DFT results

Crystal & Space group & Case & Functional & Remark & Result \\
\hline
Ag3Al6Au5 & Amm2 & P = 10 GPa & r²SCAN & doubtful & electronic density of states near the Fermi level (within about 0.4 eV) 0.166 states/eV per atom \\
CoFe2Mn3 & P2/m & P = 8 GPa & HSE06 & - & electronic density of states near the Fermi level (within about 0.4 eV) 0.452 states/eV per atom; highest spin magnetic moment among all atomic sites 3.378 μB \\